Q: What does r2SCAN+rVV10 give for orthorhombic BaYbCdSb2 (Cmc21, #36)?
A: The mean Bader basin volume (Ba) is 30.3 Å³, the mean Bader basin volume (Yb) is 18.6 Å³, the mean Bader basin volume (Cd) is 24.4 Å³ and the mean Bader basin volume (Sb) is 43.9 Å³.

Q: What does r2SCAN give for hexagonal Ti3Co2Zn3 (P-62m, #189)?
A: The mean Bader basin volume (Ti) is 10.3 Å³, the mean Bader basin volume (Co) is 16.1 Å³ and the mean Bader basin volume (Zn) is 16.4 Å³.

Q: What does r2SCAN give for hexagonal ZrMn6Ge6 (P6/mmm, #191)?
A: The mean Bader basin volume (Zr) is 14.0 Å³, the mean Bader basin volume (Mn) is 11.4 Å³ and the mean Bader basin volume (Ge) is 16.9 Å³.

Q: What does r2SCAN give for monoclinic HfZrTiNi2Pd2As4 (Pm, #6)?
A: The mean Bader basin volume (Hf) is 13.6 Å³, the mean Bader basin volume (Zr) is 13.5 Å³, the mean Bader basin volume (Ti) is 10.7 Å³, the mean Bader basin volume (Ni) is 13.1 Å³, the mean Bader basin volume (Pd) is 18.0 Å³ and the mean Bader basin volume (As) is 20.6 Å³.

Q: What does r2SCAN give for La6RuAu2O (P21/c)?
A: The mean Bader basin volume (La) is 26.6 Å³, the mean Bader basin volume (Ru) is 29.1 Å³, the mean Bader basin volume (Au) is 37.3 Å³ and the mean Bader basin volume (O) is 14.5 Å³.

Task: estimate the r2SCAN+rVV10 result for Ca3MgI2Br6 (C2/m).
Answer: mean Bader basin volume (Ca) 14.0 Å³, mean Bader basin volume (Mg) 6.2 Å³, mean Bader basin volume (I) 50.6 Å³ and mean Bader basin volume (Br) 40.4 Å³

Task: estimate the r2SCAN+rVV10 result for AgAuC4S4O12F12 (C2/c).
Answer: mean Bader basin volume (Ag) 19.2 Å³, mean Bader basin volume (Au) 17.8 Å³, mean Bader basin volume (C) 3.2 Å³, mean Bader basin volume (S) 5.0 Å³, mean Bader basin volume (O) 15.2 Å³ and mean Bader basin volume (F) 15.0 Å³

Q: What does r2SCAN+rVV10 give for rhombohedral Cs3Tl3PbCl8 (R-3m, #166)?
A: The mean Bader basin volume (Cs) is 38.4 Å³, the mean Bader basin volume (Tl) is 33.3 Å³, the mean Bader basin volume (Pb) is 24.3 Å³ and the mean Bader basin volume (Cl) is 35.1 Å³.